Computed values

We ran DFT (r2SCAN) on Ag6SeS2 (space group C2/m) and found that its principal EFG component Vzz at the Se site is -22.2 ×10²¹ V/m², its asymmetry parameter of the electric field gradient at Se is 0.51, its principal EFG component Vzz at the S site is 4.98 ×10²¹ V/m², its asymmetry parameter of the electric field gradient at S is 0.91, its S quadrupolar coupling magnitude is 8.35 MHz and its highest ν_NQR(S) is 4.71 MHz. When SnZnP2 (space group P-4m2) is calculated with DFT (r2SCAN), the principal EFG component Vzz at the Zn site is 0.43 ×10²¹ V/m², the asymmetry parameter of the electric field gradient at Zn is 0.00, the Zn quadrupolar coupling magnitude is 1.26 MHz, the highest ν_NQR(Zn) is 0.377 MHz, the principal EFG component Vzz at the Sn site is -0.62 ×10²¹ V/m² and the asymmetry parameter of the electric field gradient at Sn is 0.00. When TaAgAl2 (space group P4/mmm) is calculated with DFT (r2SCAN), the principal EFG component Vzz at the Al site is -0.23 ×10²¹ V/m², the asymmetry parameter of the electric field gradient at Al is 0.00, the Al quadrupolar coupling magnitude is 0.813 MHz and the highest ν_NQR(Al) is 0.244 MHz. We ran DFT (r2SCAN) on CsKIrF6 (space group P312) and found that its principal EFG component Vzz at the Cs site is -2.73 ×10²¹ V/m², its asymmetry parameter of the electric field gradient at Cs is 0.00, its Cs quadrupolar coupling magnitude is 0.226 MHz, its highest ν_NQR(Cs) is 0.049 MHz, its principal EFG component Vzz at the K site is 2.46 ×10²¹ V/m² and its asymmetry parameter of the electric field gradient at K is 0.00. When LaAgSe2 (space group Cc) is calculated with r2SCAN+rVV10, the principal EFG component Vzz at the Ag site is 8.69 ×10²¹ V/m², the asymmetry parameter of the electric field gradient at Ag is 0.62, the principal EFG component Vzz at the La site is -1.42 ×10²¹ V/m², the asymmetry parameter of the electric field gradient at La is 0.95, the La quadrupolar coupling magnitude is 7.08 MHz and the highest ν_NQR(La) is 1.37 MHz. When MgZnBr4 (space group C2/m) is calculated with r2SCAN+rVV10, the principal EFG component Vzz at the Mg site is 0.134 ×10²¹ V/m², the asymmetry parameter of the electric field gradient at Mg is 0.30, the Mg quadrupolar coupling magnitude is 0.647 MHz, the highest ν_NQR(Mg) is 0.191 MHz, the principal EFG component Vzz at the Zn site is 0.25 ×10²¹ V/m² and the asymmetry parameter of the electric field gradient at Zn is 0.08. When Pa3BiRb4O12 (space group Im-3m) is calculated with DFT (r2SCAN), the principal EFG component Vzz at the Rb site is -1.36 ×10²¹ V/m², the asymmetry parameter of the electric field gradient at Rb is 0.00, the Rb quadrupolar coupling magnitude is 4.39 MHz, the highest ν_NQR(Rb) is 2.19 MHz, the principal EFG component Vzz at the Bi site is 0.00 ×10²¹ V/m² and the principal EFG component Vzz at the Pa site is 20.9 ×10²¹ V/m². When CuNi12Ge3 (space group P4/mmm) is calculated with DFT (r2SCAN), the principal EFG component Vzz at the Cu site is -0.18 ×10²¹ V/m², the asymmetry parameter of the electric field gradient at Cu is 0.00, the Cu quadrupolar coupling magnitude is 0.933 MHz and the highest ν_NQR(Cu) is 0.466 MHz. We ran DFT (r2SCAN) on Zn4NbTi5 (space group P4/mmm) and found that its principal EFG component Vzz at the Nb site is 5.23 ×10²¹ V/m², its asymmetry parameter of the electric field gradient at Nb is 0.00, its Nb quadrupolar coupling magnitude is 40.5 MHz and its highest ν_NQR(Nb) is 6.75 MHz. We ran DFT (r2SCAN) on RuTi2 (space group I4/mmm) and found that its principal EFG component Vzz at the Ti site is 0.84 ×10²¹ V/m², its asymmetry parameter of the electric field gradient at Ti is 0.00, its Ti quadrupolar coupling magnitude is 5.02 MHz, its highest ν_NQR(Ti) is 1.08 MHz, its principal EFG component Vzz at the Ru site is -0.46 ×10²¹ V/m² and its asymmetry parameter of the electric field gradient at Ru is 0.00. When SnSc2O2 (space group I4/mmm) is calculated with DFT (r2SCAN), the principal EFG component Vzz at the O site is 1.28 ×10²¹ V/m², the asymmetry parameter of the electric field gradient at O is 0.00, the O quadrupolar coupling magnitude is 0.793 MHz and the highest ν_NQR(O) is 0.238 MHz. When AgTe2F9 (space group P-1) is calculated with DFT (r2SCAN), the principal EFG component Vzz at the Ag site is 2.44 ×10²¹ V/m² and the asymmetry parameter of the electric field gradient at Ag is 0.76. When MnCsP (space group P4/nmm) is calculated with r2SCAN+rVV10, the principal EFG component Vzz at the Cs site is 0.82 ×10²¹ V/m², the asymmetry parameter of the electric field gradient at Cs is 0.00, the Cs quadrupolar coupling magnitude is 0.068 MHz, the highest ν_NQR(Cs) is 0.015 MHz, the principal EFG component Vzz at the Mn site is 3.10 ×10²¹ V/m² and the asymmetry parameter of the electric field gradient at Mn is 0.00. When Cu2La5Sb (space group I4/mcm) is calculated with DFT (r2SCAN), the principal EFG component Vzz at the Cu site is -2.46 ×10²¹ V/m², the asymmetry parameter of the electric field gradient at Cu is 0.62, the Cu quadrupolar coupling magnitude is 13.1 MHz, the highest ν_NQR(Cu) is 6.96 MHz, the principal EFG component Vzz at the Sb site is -8.76 ×10²¹ V/m² and the asymmetry parameter of the electric field gradient at Sb is 0.00. We ran r2SCAN+U+rVV10 on Co2PbRbCl8 (space group R-3) and found that its principal EFG component Vzz at the Co site is 1.82 ×10²¹ V/m², its asymmetry parameter of the electric field gradient at Co is 0.00, its Co quadrupolar coupling magnitude is 18.5 MHz and its highest ν_NQR(Co) is 3.97 MHz. We ran DFT (r2SCAN) on IrCoTe6 (space group R-3) and found that its principal EFG component Vzz at the Co site is -1.11 ×10²¹ V/m², its asymmetry parameter of the electric field gradient at Co is 0.00, its Co quadrupolar coupling magnitude is 11.3 MHz, its highest ν_NQR(Co) is 2.42 MHz, its principal EFG component Vzz at the Te site is -19.7 ×10²¹ V/m² and its asymmetry parameter of the electric field gradient at Te is 0.94. We ran r2SCAN+rVV10 on Sr2SbI (space group R-3m) and found that its principal EFG component Vzz at the Sr site is 3.31 ×10²¹ V/m², its asymmetry parameter of the electric field gradient at Sr is 0.00, its Sr quadrupolar coupling magnitude is 24.4 MHz, its highest ν_NQR(Sr) is 4.07 MHz, its principal EFG component Vzz at the Sb site is 5.72 ×10²¹ V/m² and its asymmetry parameter of the electric field gradient at Sb is 0.00. We ran r2SCAN+rVV10 on Ca2ZnSb2 (space group P21/c) and found that its principal EFG component Vzz at the Zn site is 4.60 ×10²¹ V/m², its asymmetry parameter of the electric field gradient at Zn is 0.52, its Zn quadrupolar coupling magnitude is 13.6 MHz and its highest ν_NQR(Zn) is 3.88 MHz. When AgRhSr3 (space group P21/c) is calculated with DFT (r2SCAN), the principal EFG component Vzz at the Rh site is -1.84 ×10²¹ V/m², the asymmetry parameter of the electric field gradient at Rh is 0.96, the principal EFG component Vzz at the Ag site is -5.58 ×10²¹ V/m² and the asymmetry parameter of the electric field gradient at Ag is 0.49. When MoCr3N (space group Pm-3m) is calculated with DFT (r2SCAN), the principal EFG component Vzz at the Mo site is -0.12 ×10²¹ V/m², the asymmetry parameter of the electric field gradient at Mo is 0.00, the Mo quadrupolar coupling magnitude is 0.062 MHz, the highest ν_NQR(Mo) is 0.019 MHz, the principal EFG component Vzz at the Cr site is -3.41 ×10²¹ V/m² and the asymmetry parameter of the electric field gradient at Cr is 0.10. We ran r2SCAN+U on MnCaO3 (space group Cmcm) and found that its principal EFG component Vzz at the Ca site is 2.54 ×10²¹ V/m², its asymmetry parameter of the electric field gradient at Ca is 0.70, its Ca quadrupolar coupling magnitude is 2.51 MHz, its highest ν_NQR(Ca) is 0.509 MHz, its principal EFG component Vzz at the Mn site is 3.39 ×10²¹ V/m² and its asymmetry parameter of the electric field gradient at Mn is 0.83. When YCrTeO6 (space group P-31c) is calculated with r2SCAN+U, the principal EFG component Vzz at the Te site is 3.05 ×10²¹ V/m², the asymmetry parameter of the electric field gradient at Te is 0.04, the principal EFG component Vzz at the O site is 9.73 ×10²¹ V/m², the asymmetry parameter of the electric field gradient at O is 0.72, the O quadrupolar coupling magnitude is 6.02 MHz and the highest ν_NQR(O) is 1.67 MHz. We ran DFT (r2SCAN) on FeY2Si2 (space group C2/m) and found that its principal EFG component Vzz at the Fe site is -3.03 ×10²¹ V/m² and its asymmetry parameter of the electric field gradient at Fe is 0.95. We ran r2SCAN+rVV10 on C9H16BF4FeN5O3 (space group Cc) and found that its principal EFG component Vzz at the Fe site is -1.24 ×10²¹ V/m², its asymmetry parameter of the electric field gradient at Fe is 0.66, its principal EFG component Vzz at the B site is -0.076 ×10²¹ V/m², its asymmetry parameter of the electric field gradient at B is 0.98, its B quadrupolar coupling magnitude is 0.074 MHz and its highest ν_NQR(B) is 0.043 MHz. When Sr3MgRh2O9 (space group P-3m1) is calculated with DFT (r2SCAN), the principal EFG component Vzz at the Mg site is -0.02 ×10²¹ V/m², the principal EFG component Vzz at the Rh site is -0.98 ×10²¹ V/m² and the asymmetry parameter of the electric field gradient at Rh is 0.00. When Sn2Pt9Zr (space group P4/mmm) is calculated with DFT (r2SCAN), the principal EFG component Vzz at the Zr site is 0.12 ×10²¹ V/m², the asymmetry parameter of the electric field gradient at Zr is 0.00, the Zr quadrupolar coupling magnitude is 0.518 MHz, the highest ν_NQR(Zr) is 0.155 MHz, the principal EFG component Vzz at the Sn site is 1.20 ×10²¹ V/m² and the asymmetry parameter of the electric field gradient at Sn is 0.00. When Cd2TlLiBr6 (space group C2/c) is calculated with r2SCAN+rVV10, the principal EFG component Vzz at the Cd site is 3.53 ×10²¹ V/m² and the asymmetry parameter of the electric field gradient at Cd is 0.80. We ran r2SCAN+rVV10 on Ti2At3Cl3 (space group P-62m) and found that its principal EFG component Vzz at the Cl site is -6.33 ×10²¹ V/m², its asymmetry parameter of the electric field gradient at Cl is 0.36, its Cl quadrupolar coupling magnitude is 12.5 MHz and its highest ν_NQR(Cl) is 6.38 MHz. We ran DFT (r2SCAN) on Na5Mg2Tl4 (space group P2/m) and found that its principal EFG component Vzz at the Mg site is 0.55 ×10²¹ V/m², its asymmetry parameter of the electric field gradient at Mg is 0.74, its Mg quadrupolar coupling magnitude is 2.63 MHz and its highest ν_NQR(Mg) is 0.725 MHz. When BiAl(PO4)2 (space group C2/m) is calculated with DFT (r2SCAN), the principal EFG component Vzz at the Bi site is -22.1 ×10²¹ V/m², the asymmetry parameter of the electric field gradient at Bi is 0.85, the Bi quadrupolar coupling magnitude is 226 MHz, the highest ν_NQR(Bi) is 35.4 MHz, the principal EFG component Vzz at the Al site is -2.91 ×10²¹ V/m² and the asymmetry parameter of the electric field gradient at Al is 0.02. When GaNi16Y2 (space group R3m) is calculated with DFT (r2SCAN), the principal EFG component Vzz at the Ga site is -0.11 ×10²¹ V/m², the asymmetry parameter of the electric field gradient at Ga is 0.00, the Ga quadrupolar coupling magnitude is 0.439 MHz and the highest ν_NQR(Ga) is 0.220 MHz. When Zn4PdLa2Ge3 (space group P-4m2) is calculated with DFT (r2SCAN), the principal EFG component Vzz at the La site is -6.36 ×10²¹ V/m², the asymmetry parameter of the electric field gradient at La is 0.46, the La quadrupolar coupling magnitude is 31.7 MHz, the highest ν_NQR(La) is 6.64 MHz, the principal EFG component Vzz at the Pd site is -4.58 ×10²¹ V/m² and the asymmetry parameter of the electric field gradient at Pd is 0.00.